First-principles data

| Compound | Symmetry | System | Functional | Result |
|---|---|---|---|---|
| SnSi2CGe2 | No. 156 | neutral V_Si defect (next to 4 Ge), 24-site supercell | PW91 | calculated gap between filled and empty levels 0.000 eV |
| vacancy-ordered double perovskite rubidium hexabromostannate | No. 225 | Te_Br defect, 4.17% Te doping | HSE03 | calculated gap between filled and empty levels 0.801 eV; net spin moment of the cell 1 μB; largest spin moment on one atom 0.489 μB |
| GaAlAsSb | No. 25 | Ti_Al defect, biaxial ε∥ = -3% on (001) ≡ {001}_tet, 12.5% Ti | PBE | calculated gap between filled and empty levels 0.000 eV |
| 2H-tungsten diselenide | - | Cl_Se defect, 1 in every 16 substituted | GFN1-xTB (tight binding) | calculated gap between filled and empty levels 0.000 eV |
| Hg3SeTe2 | No. 156 | I_Se defect, 1 in every 4 substituted | rev-vdW-DF2 | calculated gap between filled and empty levels 0.000 eV |
| ZrHf3O8 | P2/m | Cl substituting for O (site 3 of 4), 1 in 16 | HSE06+D3(BJ) | calculated gap between filled and empty levels 0.788 eV; largest spin moment on one atom 0.178 μB |
| carbon | No. 166 | - | HSEsol | calculated gap between filled and empty levels 0.016 eV |
| cubic lithium bismuthide | - | Pb_Li defect (next to 4 Bi and 4 Li), 1 in every 24 substituted | PBEsol | calculated gap between filled and empty levels 0.000 eV |
| ZrSnSe4 | P-3m1 | neutral Sn-on-Zr antisite, 24-atom cell | HSEsol | calculated gap between filled and empty levels 0.066 eV |
| In2GaAlAs4 | No. 111 | neutral V_In defect, 32-site supercell | LDA | calculated gap between filled and empty levels 0.000 eV |
| WMoS2Se2 | Pm | neutral Mo vacancy (next to 2 S and 4 Se), 24-atom cell | GFN1-xTB (tight binding) | calculated gap between filled and empty levels 0.000 eV |
| GeSb2SeTe3 | - | Cl substituting for Te (next to 3 Sb) in a sheet, 1 in 12 | LDA | calculated gap between filled and empty levels 0.000 eV |